Computed values

1. monoclinic W2TiVS5Te3 (Cm): PET-OMat-S (machine-learned potential) (remark: doubtful: it includes the strain energy of another functional's geometry) energy of mixing ΔE_mix (reference states: W2V2S5Te3 and W2Ti2S5Te3, both in space group Cm) 7.080 meV/atom